Simulation summary

## MgO/CaO superlattice (rock salt, (001) orientation), 2/2 cation-layer stacking, stress-free
r²SCAN+rVV10 results
remark: not checked against measurements
energy relative to 0.5 rock-salt MgO + 0.5 rock-salt CaO: 237.4 meV per formula unit